DFT results

CsN15Ti6W6 [P-31m, No. 162]
functional: DFT-r2SCAN
net magnetic moment: 0.00 μB per atom

SeTa2Te3 [Cm, No. 8]
functional: r2SCAN+D4
net magnetic moment: 0.00 μB per atom

Rb2HfO2(O2) [C2/c]
functional: PBE0
net magnetic moment: 0.00 μB per atom

Cu2PbS3 [Cc, No. 9]
functional: DFT-HSE06
net magnetic moment: 0.00 μB per atom

Gd2O6Ru [P2_12_12_1, No. 19]
functional: DFT-r2SCAN
net magnetic moment: 1.78 μB per atom

GeNi3Sn [Pnma, No. 62]
functional: DFT-r2SCAN
net magnetic moment: 0.00 μB per atom

CoNTh [P4_2/mmc, No. 131]
functional: DFT-r2SCAN
net magnetic moment: 0.00 μB per atom

BaSe4Ta2 [Pbcm, No. 57]
functional: optB88-vdW
net magnetic moment: 0.00 μB per atom

Se2SiTi2 [P-3m1, No. 164]
functional: DFT-r2SCAN
net magnetic moment: 0.00 μB per atom

B8Ca23O24PtSb8 [P3, No. 143]
functional: r2SCANh
remark: the magnetic order is undecided
net magnetic moment: 0.01 μB per atom

Pb2MgSe3 [P21/m]
functional: r2SCAN+rVV10
net magnetic moment: 0.00 μB per atom

Mo24N13 [Pm]
functional: DFT-r2SCAN
net magnetic moment: 0.00 μB per atom